Computed values

SnFe7 (I4/mmm), uniaxial strain ∥ [001]: -1% | PBEsol+DMFT | maximum PM-phase persistent d-shell moment: 2.346 μ_B | largest instantaneous d-shell moment m_inst: 2.610 μ_B
AlFe2Hf (P4/mmm), 67% unlike-species pairs, P4/mmm ordering | PBEsol+DMFT | maximum PM-phase persistent d-shell moment: 0.423 μ_B | largest instantaneous d-shell moment m_inst: 1.702 μ_B | quasiparticle mass renormalization: 1.573
W2CrSe4Te2 (P3m1), -0.75% biaxial strain in the (0001) plane | PBEsol+DMFT | maximum PM-phase persistent d-shell moment: 0.219 μ_B | largest instantaneous d-shell moment m_inst: 2.120 μ_B
InFeZr2 (P4/mmm) | PBEsol+DMFT | maximum PM-phase persistent d-shell moment: 0.776 μ_B | largest instantaneous d-shell moment m_inst: 1.848 μ_B | quasiparticle mass renormalization: 1.758
Sn2NiZr6 (P-62m) | PBEsol+DMFT | maximum PM-phase persistent d-shell moment: 0.038 μ_B | largest instantaneous d-shell moment m_inst: 1.074 μ_B | quasiparticle mass renormalization: 1.017
VNbTaN3 (P3m1), ε_biax = +1% in the (0001) plane | PBEsol+DMFT | maximum PM-phase persistent d-shell moment: 0.048 μ_B | largest instantaneous d-shell moment m_inst: 1.691 μ_B | quasiparticle mass renormalization: 1.141
MgMn2Ti (P4/mmm) | PBEsol+DMFT | maximum PM-phase persistent d-shell moment: 2.086 μ_B | largest instantaneous d-shell moment m_inst: 2.700 μ_B
Au5Cr3 (Cmmm), ε_biax = -3% in the (001) plane | PBEsol+DMFT (remark: not the ground state) | maximum PM-phase persistent d-shell moment: 4.382 μ_B | largest instantaneous d-shell moment m_inst: 4.459 μ_B
Ru2Ir9Co (P4/mmm) | PBEsol+DMFT | maximum PM-phase persistent d-shell moment: 0.355 μ_B | largest instantaneous d-shell moment m_inst: 1.561 μ_B | quasiparticle mass renormalization: 1.133
BaSrRh2O6 (P3m1), +3.6% biaxial strain in the (0001) plane, other dimensions held | PBEsol+DMFT | maximum PM-phase persistent d-shell moment: 0.347 μ_B | largest instantaneous d-shell moment m_inst: 1.394 μ_B | quasiparticle mass renormalization: 1.251
V3Se (I-42m) | PBEsol+DMFT | maximum PM-phase persistent d-shell moment: 0.340 μ_B | largest instantaneous d-shell moment m_inst: 1.956 μ_B | quasiparticle mass renormalization: 1.407
FeCo3Zn4 (P4/mmm), +1.5% biaxial strain in the (001) plane | PBEsol+DMFT | maximum PM-phase persistent d-shell moment: 2.085 μ_B | largest instantaneous d-shell moment m_inst: 2.424 μ_B
ZrV2 (P6/mmm) | PBEsol+DMFT | maximum PM-phase persistent d-shell moment: 0.453 μ_B | largest instantaneous d-shell moment m_inst: 2.001 μ_B | quasiparticle mass renormalization: 1.331
Fe3MoB4 (P-1) | PBEsol+DMFT | maximum PM-phase persistent d-shell moment: 1.262 μ_B | largest instantaneous d-shell moment m_inst: 2.081 μ_B | quasiparticle mass renormalization: 2.492
Ga5FeY (P4/mmm) | PBEsol+DMFT | maximum PM-phase persistent d-shell moment: 0.355 μ_B | largest instantaneous d-shell moment m_inst: 1.745 μ_B | quasiparticle mass renormalization: 1.293
WCo3 (P-6m2) | PBEsol+DMFT | maximum PM-phase persistent d-shell moment: 0.809 μ_B | largest instantaneous d-shell moment m_inst: 1.627 μ_B | quasiparticle mass renormalization: 1.975
Ni3Co3V2 (Pmmm) | PBEsol+DMFT | maximum PM-phase persistent d-shell moment: 0.248 μ_B | largest instantaneous d-shell moment m_inst: 1.879 μ_B | quasiparticle mass renormalization: 1.560
CuCoTi4 (P4/mmm) | PBEsol+DMFT | maximum PM-phase persistent d-shell moment: 0.298 μ_B | largest instantaneous d-shell moment m_inst: 1.675 μ_B | quasiparticle mass renormalization: 1.326
Ti6Sb2O (C2/m) | PBEsol+DMFT | maximum PM-phase persistent d-shell moment: 0.252 μ_B | largest instantaneous d-shell moment m_inst: 1.702 μ_B | quasiparticle mass renormalization: 1.313
CoCu6Al (P4/mmm) | PBEsol+DMFT | maximum PM-phase persistent d-shell moment: 0.848 μ_B | largest instantaneous d-shell moment m_inst: 1.560 μ_B | quasiparticle mass renormalization: 2.069
Ti2Ta (Fd-3m) | PBEsol+DMFT | maximum PM-phase persistent d-shell moment: 0.319 μ_B | largest instantaneous d-shell moment m_inst: 1.665 μ_B | quasiparticle mass renormalization: 1.195
RhO2 (R-3m), on the lattice of CoO2 | PBEsol+DMFT | maximum PM-phase persistent d-shell moment: 0.318 μ_B | largest instantaneous d-shell moment m_inst: 1.350 μ_B | quasiparticle mass renormalization: 1.304
AgMo (Pmma) | PBEsol+DMFT | maximum PM-phase persistent d-shell moment: 0.178 μ_B | largest instantaneous d-shell moment m_inst: 1.807 μ_B | quasiparticle mass renormalization: 1.155
VTaSi2As2 (P4mm), ε_biax = +2.4% in the (110) plane | PBEsol+DMFT | maximum PM-phase persistent d-shell moment: 0.113 μ_B | largest instantaneous d-shell moment m_inst: 1.820 μ_B | quasiparticle mass renormalization: 1.121
GaNiSe2 (Amm2) | PBEsol+DMFT | maximum PM-phase persistent d-shell moment: 0.705 μ_B | largest instantaneous d-shell moment m_inst: 1.034 μ_B | quasiparticle mass renormalization: 4.552
Ni2GeS4 (Fd-3m), ε_biax = +3% in the (001) plane | PBEsol+DMFT | maximum PM-phase persistent d-shell moment: 0.533 μ_B | largest instantaneous d-shell moment m_inst: 1.173 μ_B | quasiparticle mass renormalization: 1.984
AlCo6Mn5 (Cmmm) | PBEsol+DMFT | maximum PM-phase persistent d-shell moment: 3.172 μ_B | largest instantaneous d-shell moment m_inst: 3.412 μ_B
Sc3Ru2Ga (P4/mmm) | PBEsol+DMFT | maximum PM-phase persistent d-shell moment: 0.034 μ_B | largest instantaneous d-shell moment m_inst: 1.437 μ_B | quasiparticle mass renormalization: 1.051
Al2Ir2FeMnNb2 (P-4m2), ε_biax = +0.75% in the (001) plane | PBEsol+DMFT | maximum PM-phase persistent d-shell moment: 1.070 μ_B | largest instantaneous d-shell moment m_inst: 1.911 μ_B | quasiparticle mass renormalization: 2.552
Hg4CoY5 (P4/mmm) | PBEsol+DMFT | maximum PM-phase persistent d-shell moment: 0.748 μ_B | largest instantaneous d-shell moment m_inst: 1.602 μ_B | quasiparticle mass renormalization: 1.372
Ni5Ir4Ru (P3m1) | PBEsol+DMFT | maximum PM-phase persistent d-shell moment: 0.367 μ_B | largest instantaneous d-shell moment m_inst: 1.567 μ_B | quasiparticle mass renormalization: 1.770
IrMnZr (Imma), ε_biax = -0.75% in the (001) plane | PBEsol+DMFT | maximum PM-phase persistent d-shell moment: 1.737 μ_B | largest instantaneous d-shell moment m_inst: 2.582 μ_B | quasiparticle mass renormalization: 2.733